First-principles data

r2SCAN meta-GGA gives Ca3ErGa2 in Pmn21 (remark: 4f levels left out) a theoretical electronic band gap of 0.00 eV.
r2SCAN meta-GGA gives BaGeTe2 in R-3m a calculated density of 5.50 g/cm^3, a ΔE vs. competing phases of 193 meV/atom and an E_coh per atom of 3.54 eV atom⁻¹.
As measured, PdBi (sobolevskite, P63/mmc) has a density of 11.88 g/cm³ (X-ray density). r2SCAN meta-GGA gives PdBi in Cmcm a calculated density of 12.19 g/cm^3, a ΔE vs. competing phases of 47 meV/atom, an E_coh per atom of 3.44 eV atom⁻¹ and an electronic density of states at the Fermi level N(EF) of 0.43 per eV per atom.
a model fitted to full electron-phonon transport (PBEsol, on bands fitted to HSE06's) predicts that LiCoS2 in P-3m1 (carriers: holes) has an optimised power factor S²σ for hole doping (directional mean, model calibrated on full matrix elements) of 67 μW/(cm K²).
the Wannier-Mott model (on r2SCAN's masses and permittivity) predicts that Sr2CdAs2 in Cmc2_1 has a Wannier exciton Bohr radius aX of 51.7 angstrom and a Wannier-Mott exciton binding energy of 0.016 eV.
r2SCAN+rVV10 gives Al3AsSe3 in Cm a theoretical EP at the smallest direct gap of 0.01 eV.
HSE06 hybrid DFT predicts that huntite-type NdAl3(BO3)4 (remark: 4f levels left out) has a theoretical electronic band gap of 7.13 eV.
Boltzmann equation in PET-MAD, on a structure that the potential relaxed and DFT didn't predicts that YNb3S6 in Cm (temperature: 300) has an off-diagonal share of the lattice thermal conductivity at room temperature in an MLIP-based BTE calculation of 1 %, a proportion of heat-carrying phonon scattering due to 4-phonon interactions at room temperature (Peierls-Boltzmann equation, machine-learning force field) of 5 % and a Λ50 at room temperature (phonon BTE, MLIP) of 54.6 nm.
r2SCAN meta-GGA predicts that defect pyrochlore TlNbO3 has a volume per atom of 15.2 Å^3/atom.
PBEsol, Reuss's bound at 300 K predicts that LaRu2Si2 in I4/mmm has a PBEsol-calculated K_Reuss at room temperature of 127 GPa.
vdW-DF3-opt2 gives Zr2H2O3 in R-3m a total magnetic moment per atom of 0.00 μ_B/atom.
r2SCAN meta-GGA gives NaAlH4 in I41/a a theoretical electronic band gap of 5.21 eV.
r2SCAN+rVV10 predicts that Th2AlH4 in I4/mcm has a current spin polarization P (majority minus minority) of 0.0 %, a vF (rms) of 5.50 10⁵ m/s, an ωp,min over all directions of 3.01 eV, a ρλ of 24.9 10⁻¹⁶ Ω m², a resistivity times electron mean free path along the axis where the product is smallest of 18.4 10⁻¹⁶ Ω m² and a ρ × λ (worst-case axis) of 30.2 10⁻¹⁶ Ω m².
HSE06 hybrid DFT gives RaTiO3 in P6_3/mmc a volume per atom of 15.4 Å^3/atom.
phonons alone in r2SCAN, at 300 K gives LiMg2Ag in P4/mmm an electron λ_mfp (300 K, r2SCAN) of 18.6 nm.
DFT (PBEsol) predicts that Li3IrPd2 in P-3m1 has an electrical resistivity at 300 K of 5.6 uOhm cm.